RhAsS (Pca2_1, No. 29) was studied in DD-RSH-CAM+SOC, where its calculated minimum direct energy gap equals 2.164 eV. LiAgAl2Te4 (I-4, No. 82) was studied in HSE06, where its calculated minimum direct energy gap equals 2.748 eV.